Simulation summary

When the reaction La-O + H2S → La-SH + H-O of one molecule with one La-O bond in non-crystalline La$_{2}$Si$_{2}$O$_{7}$ (d(La–O) = 2.43 Å, chosen as typical, attacked LaO_6 site, leaving O coordinated by 1 Si and 2 La (116°, 136° to the bond), molecule beside the bond, unreacted) is calculated with r2SCAN+rVV10 (remark: a learned potential made the glass; other bonds change too), the La–O distance (attacked atom to leaving atom) is 2.53 Å, the La–S distance (attacked atom to the molecule's S) is 3.15 Å, the separation between the incoming molecule's S and the transferred H is 1.34 Å and the distance between the leaving-group oxygen and the transferring hydrogen is 3.02 Å.